Simulation summary

RaRhCuH6 (No. 176) was studied in r2SCAN, where its energy relative to the most stable decomposition products equals -12 meV atom⁻¹.

Fr5Sr3PtBi3 (Pmn21) was studied in r2SCAN+rVV10 (remark: with spin-orbit coupling), where its energy relative to the most stable decomposition products equals 96 meV atom⁻¹.

CuAgC (No. 143) was studied in r2SCAN, where its energy relative to the most stable decomposition products equals 55 meV atom⁻¹.

HfGe4Bi5 (No. 6) was studied in r2SCAN+rVV10, where its energy relative to the most stable decomposition products equals 100 meV atom⁻¹ and its electronic DOS g(EF) equals 0.22 per eV per atom.

Within r2SCAN+U+rVV10, FeNb2O7 (No. 2) is found to have an energy relative to the most stable decomposition products of 56 meV atom⁻¹.

MgSi5 (No. 157) was studied in r2SCAN, where its energy relative to the most stable decomposition products equals 54 meV atom⁻¹ and its electronic DOS g(EF) equals 0.02 per eV per atom.

Within r2SCAN, K2HgZnH4 (No. 121) (remark: with spin-orbit coupling) is found to have an energy relative to the most stable decomposition products of 92 meV atom⁻¹.